DFT results

compound & space group & method & remark & E$_{onset}$ (direct absorption, α = 1/μm) [eV] & computed energy difference ΔE (absorption onset minus band gap) [eV] & E$_{onset}$ (direct absorption, α = 10/μm) [eV] & coefficient of direct absorption for 589 nm light [per μm] & theoretical maximum power conversion efficiency of a 0.5 μm thick solar cell from direct absorption [%] \\
\hline
BiO$_{8}$TlW$_{2}$ & #15 & r2SCAN shifted to the HSE06 gap & - & 3.87 & 0.08 & 4.50 & 0.00 & 0.1 \\
C$_{14}$H$_{16}$N$_{2}$OS & #4 & r2SCAN+rVV10 shifted to the HSE06 gap & - & 3.71 & 0.01 & 3.71 & 0.00 & 0.5 \\
LuPS$_{4}$ & #2 & r2SCAN+rVV10 shifted to the HSE06 gap & - & 3.43 & 0.38 & 4.22 & 0.00 & 1.9 \\
C$_{14}$H$_{12}$O$_{5}$ & #2 & r2SCAN+rVV10 shifted to the HSE06 gap & - & 3.62 & 0.06 & 3.69 & 0.00 & 0.8 \\
FrKI2 & R-3m & r2SCAN+rVV10 shifted to the HSE06 gap & - & 4.68 & 0.03 & 5.47 & 0.00 & 0.0 \\
monoclinic Nd$_{4}$CuTe$_{5}$O$_{15}$Cl$_{3}$ & C2, No. 5 & r2SCAN shifted to the HSE06 gap & 4f levels left out & 3.09 & 0.10 & 5.60 & 0.00 & 3.2 \\
C$_{24}$H$_{40}$FeN$_{2}$O$_{4}$ & #2 & r2SCAN+rVV10 shifted to the HSE06 gap & - & 5.38 & 0.64 & 5.43 & 0.00 & 0.0 \\
BaPb3Cl8 & I4/mmm & r2SCAN+rVV10 shifted to the HSE06 gap & - & 5.00 & 0.71 & 5.28 & 0.00 & 0.0 \\
C$_{18}$H$_{19}$NO$_{2}$ & #2 & r2SCAN+rVV10 shifted to the HSE06 gap & - & 4.17 & 0.00 & 4.30 & 0.00 & 0.0 \\
C$_{10}$H$_{14}$Cd$_{2}$Cl$_{4}$CuN$_{4}$O$_{8}$ & #2 & r2SCAN+rVV10 shifted to the HSE06 gap & - & 4.84 & 0.99 & 5.38 & 0.00 & 0.0 \\
AsO$_{8}$Sc$_{2}$V & #119 & r2SCAN shifted to the HSE06 gap & - & 4.81 & 0.04 & 5.30 & 0.00 & 0.0 \\
C$_{16}$H$_{12}$CoO$_{6}$ & #14 & r2SCAN+rVV10 shifted to the HSE06 gap & - & 3.44 & 0.26 & 4.64 & 0.00 & 1.3 \\
CdCoLa$_{2}$O$_{6}$ & #148 & r2SCAN+U shifted to the HSE06 gap & - & 2.77 & 0.00 & 2.91 & 0.00 & 7.5 \\
C$_{4}$H$_{5}$CdN$_{3}$O$_{6}$ & #14 & r2SCAN+rVV10 shifted to the HSE06 gap & - & 5.33 & 0.09 & 5.83 & 0.00 & 0.0 \\
NaLi2AsF6 & R3 & r2SCAN shifted to the HSE06 gap & - & 6.89 & 0.06 & 6.92 & 0.00 & 0.0 \\
BrInS & #14 & r2SCAN+rVV10 shifted to the HSE06 gap & - & 3.41 & 0.19 & 4.07 & 0.00 & 1.8 \\
CsRbPdH2 & R3m & r2SCAN+rVV10 shifted to the HSE06 gap & - & 2.86 & 0.15 & 2.90 & 0.00 & 5.9 \\
Au$_{2}$CaF$_{8}$ & #124 & r2SCAN shifted to the HSE06 gap & - & 4.76 & 0.46 & 6.54 & 0.00 & 0.0 \\
C$_{24}$H$_{28}$Nd$_{2}$O$_{26}$ & #2 & r2SCAN+rVV10 shifted to the HSE06 gap & 4f levels left out & 2.91 & 0.01 & 3.03 & 0.00 & 5.5 \\
C$_{16}$H$_{17}$IO$_{3}$ & #2 & r2SCAN+rVV10 shifted to the HSE06 gap & - & 4.32 & 0.01 & 5.07 & 0.00 & 0.0 \\
NaHgBr3 & P-1 & r2SCAN+rVV10 shifted to the HSE06 gap & - & 3.34 & 0.19 & 3.86 & 0.00 & 1.9 \\
C$_{5}$H$_{10}$N$_{2}$S$_{5}$ & #2 & r2SCAN+rVV10 shifted to the HSE06 gap & - & 4.18 & 0.09 & 4.36 & 0.00 & 0.0 \\
BrHIY & #160 & r2SCAN+rVV10 shifted to the HSE06 gap & - & 4.27 & 0.25 & 4.34 & 0.00 & 0.0 \\
C$_{11}$H$_{15}$N$_{3}$O$_{6}$S & #4 & r2SCAN+rVV10 shifted to the HSE06 gap & - & 4.85 & 0.02 & 4.88 & 0.00 & 0.0 \\
ordered RbYSe$_{0.5}$S$_{1.5}$ & #156 & r2SCAN+rVV10 shifted to the HSE06 gap & - & 3.67 & 0.78 & 3.89 & 0.00 & 0.5 \\
C$_{12}$H$_{16}$N$_{2}$O$_{5}$S & #2 & r2SCAN+rVV10 shifted to the HSE06 gap & - & 4.75 & 0.18 & 4.83 & 0.00 & 0.0 \\
NbO$_{5}$V & #62 & r2SCAN shifted to the HSE06 gap & - & 3.65 & 0.38 & 3.95 & 0.00 & 1.0 \\
HMgNa$_{3}$O$_{8}$P$_{2}$ & #2 & r2SCAN shifted to the HSE06 gap & - & 8.22 & 1.28 & 8.72 & 0.00 & 0.0 \\
C$_{7}$H$_{7}$Cl$_{2}$CuNO & #2 & r2SCAN+rVV10 shifted to the HSE06 gap & - & 3.71 & 0.58 & 4.27 & 0.00 & 1.1 \\
As$_{2}$BrLa$_{3}$O$_{7}$ & #136 & r2SCAN shifted to the HSE06 gap & - & 4.68 & 0.42 & 4.96 & 0.00 & 0.0 \\
Li4MnWO6 & C2 & r2SCAN+U shifted to the HSE06 gap & - & 2.84 & 0.17 & 3.05 & 0.00 & 5.7 \\
CaGe$_{2}$Na$_{4}$Se$_{6}$ & #5 & r2SCAN+rVV10 shifted to the HSE06 gap & - & 2.83 & 0.02 & 3.30 & 0.00 & 6.5 \\